Computed values

Co2 Fe3 Ni4 Pt3 [Pm], neutral vacant platinum site (next to 3 Co, 4 Fe, 1 Ni and 4 Pt), 24-atom supercell
functional: PBEsol
DOS near E_F (about ±0.4 eV): 0.908 states/eV per atom
near-E_F spin polarization: -48.70 %
net spin magnetisation per cell: 31.02 μ_B
maximum spin magnetic moment on a single atom: 2.977 μ_B

AuAg2SiSe4 [I-42m], (100) surface, 8.7 Å film
functional: r²SCAN
mean nearest-neighbor separation: 2.367 angstrom
slab thickness between the outermost nuclei: 8.699 angstrom
shortest interatomic contact: 2.218 angstrom

Co1 Ni5 [P6̄m2], (112̄0) slab, 4.9 Å slab
functional: r²SCAN
E_vac − E_F: 4.32 eV

Hf1 Mg1 Pd2 [Cmmm]
functional: r²SCAN
compression modulus: 105 GPa

ScTiIr [P-62m], (10-10) surface, 15.0 Å film
functional: r2SCAN+SOC
surface energy γ: 2.14 J/m^2

Br2 Lu1 S2 Sc1 [Pmm2], sheet, layer number N = 1
functional: HISS
calculated minimum direct band gap: 3.961 eV
m_h* (harmonic average over directions): 0.457 m0

Ge2 Si13 Sn1 [Cm], neutral silicon on the germanium site (next to 1 Ge, 2 Si and 1 Sn), 32 atoms per supercell, pure elements as reference
functional: r²SCAN
remark: doubtful: it includes the strain energy of another functional's geometry
ΔE_f: -0.01 eV

Y5HfP6 [C2/m]
functional: MACE-MPA-0 (machine-learned potential)
compression modulus: 99 GPa